Fe14ZnGe [Cmmm], neutral Fe vacancy (site 5 of 6), 32-atom cell, from the pure elements | PET-OMat-S (machine-learned potential) | formation enthalpy: 1.94 eV